Computed values

compound, symmetry, case, experiment, functional, remark, result
ScLuF₆, P2/m, -, -, PBE, doubtful, directionally averaged hole effective mass (harmonic mean) 1.998 m_e
Mg₂CdZn₃O₆, Cm, "uniaxial ε_[001] = -2.25%, ε_⊥ = 0", -, r2SCAN+D3(BJ), doubtful, directionally averaged hole effective mass (harmonic mean) 0.933 m_e
4H-SiC, P63mc, "+3% biaxial strain in the (0001) plane, other dimensions held", "unstrained SiC (4H, P63mc): hole mass 1 m_e (300 K)", TASK, -, directionally averaged hole effective mass (harmonic mean) 0.472 m_e
GaB2N2P, Cm, at 15 GPa, -, rev-vdW-DF2, doubtful, directionally averaged hole effective mass (harmonic mean) 0.488 m_e
KBiTi₂O₆, P4/mmm, -, -, PBEsol, doubtful, directionally averaged hole effective mass (harmonic mean) 1.522 m_e
Mg₃Zn₂CdS₃Se₃, P31m, "uniaxial ε_[0001] = +2.4%, ε_⊥ = 0", -, PBEsol+U, -, directionally averaged hole effective mass (harmonic mean) 0.358 m_e
In₄GaAlN₆, P3m1, -, -, PBEsol, doubtful: the gap is so narrow that the bands may be inverted, directionally averaged hole effective mass (harmonic mean) 0.120 m_e
Hf₄CoIr₃Sb₄, P4̄3m, uniaxially strained by -3% along [111], -, r²SCAN, -, directionally averaged hole effective mass (harmonic mean) 0.318 m_e; strain energy 12.79 meV/atom; uniaxial stress (tension positive) -6.783 GPa
Na₃Ag₃O₂I₂, P4̄m2, -, -, PBEsol, doubtful, directionally averaged hole effective mass (harmonic mean) 1.239 m_e
SbSc3O6, R3, -, -, PBEsol, -, directionally averaged hole effective mass (harmonic mean) 3.237 m_e
WMo3Te8, P-6m2, -, -, PBE, doubtful, directionally averaged hole effective mass (harmonic mean) 1.451 m_e
ordered Ta₁.₅Nb₀.₅O₅, Amm2, biaxially strained by -2.4% in the (001) plane, -, PBEsol, doubtful, directionally averaged hole effective mass (harmonic mean) 2.651 m_e
ordered W₀.₂₅Mo₀.₇₅S₀.₅Se₁.₅, Cm, -, -, r2SCAN+D3(BJ), -, directionally averaged hole effective mass (harmonic mean) 0.911 m_e
ordered Mg₀.₅Zn₀.₅Te₀.₂₅Se₀.₇₅, Fmm2, -, -, mBJ, -, directionally averaged hole effective mass (harmonic mean) 0.530 m_e
SnHf₃O₈, P3m1, biaxially strained by -2% in the (101̄0) plane, -, PBE, doubtful, directionally averaged hole effective mass (harmonic mean) 1.920 m_e
LaSO, Cmce, +0.75% uniaxial strain along [100], -, PBEsol+D3(BJ), doubtful, directionally averaged hole effective mass (harmonic mean) 0.853 m_e
ordered In₀.₅Ga₀.₅AlO₃, Cm, biaxially strained by +1.5% in the (010) plane, -, PBEsol, -, directionally averaged hole effective mass (harmonic mean) 2.801 m_e; strain energy 4.742 meV/atom; mean in-plane stress (negative in compression) 4.924 GPa
rhombohedral aluminum carbide, -, "ε_biax = +3% in the (0001) plane, all other strains zero", -, WC, -, directionally averaged hole effective mass (harmonic mean) 0.674 m_e
hexagonal boron nitride, -, -, -, r2SCAN+rVV10, doubtful, directionally averaged hole effective mass (harmonic mean) 1.006 m_e
Ga₅AlN₆, P31m, -, -, PBE, -, directionally averaged hole effective mass (harmonic mean) 0.455 m_e
TiSiO₄ (titanium orthosilicate), P2, -, -, WC, doubtful, directionally averaged hole effective mass (harmonic mean) 2.157 m_e
GeSi₅, P3m1, uniaxially strained by +1% along [0001], -, GFN1-xTB (tight binding), -, directionally averaged hole effective mass (harmonic mean) 0.286 m_e; strain energy 0.934 meV/atom; uniaxial stress (tension positive) 1.343 GPa
orthorhombic SiSe2, Ibam, +1.5% biaxial strain in the (001) plane, -, r2SCAN+rVV10, -, directionally averaged hole effective mass (harmonic mean) 1.378 m_e; strain energy 0.603 meV/atom; mean in-plane stress (negative in compression) 0.339 GPa
ordered W₀.₅Mo₀.₅S₁.₂₅Se₀.₇₅, -, "2D slab, in-plane uniaxial ε = +3.6%, ⊥ shortest lattice translation, other dimensions kept constant", -, r²SCAN, -, directionally averaged hole effective mass (harmonic mean) 1.893 m_e; strain energy 15.14 meV/atom; 2D uniaxial stress σ (positive in tension) 4.395 N/m
RbBSe3, P21/c, +1.6% biaxial strain in the (100) plane, -, r²SCAN, -, directionally averaged hole effective mass (harmonic mean) 1.336 m_e; strain energy 1.853 meV/atom; mean in-plane stress (negative in compression) 0.682 GPa
ordered CuGa₀.₅Al₀.₅O₂, P3̄m1, uniaxially strained by +0.5% along [112̄0], -, revTPSS, doubtful, directionally averaged hole effective mass (harmonic mean) 3.774 m_e
ordered CsCl₀.₆Br₀.₄, Cmmm, -, -, vdW-DF-cx, -, directionally averaged hole effective mass (harmonic mean) 1.259 m_e
ordered ZnGe₀.₅Si₀.₅N₂, P2₁, -, -, PBE, doubtful, directionally averaged hole effective mass (harmonic mean) 0.846 m_e
tetragonal strontium titanate, -, "uniaxial ε_[001] = +3%, ε_⊥ = 0", -, PBEsol, doubtful, directionally averaged hole effective mass (harmonic mean) 1.648 m_e
InAlO3, R-3c, -, -, optB86b-vdW, -, directionally averaged hole effective mass (harmonic mean) 1.777 m_e
ScAl₂GaO₆, R3, +3.38% shear deformation between [11̄00] and [0001], -, PBEsol, doubtful, directionally averaged hole effective mass (harmonic mean) 3.866 m_e
ordered KIn₀.₅Ga₀.₅Se₂, I4̄2m, -, -, LDA, -, directionally averaged hole effective mass (harmonic mean) 0.729 m_e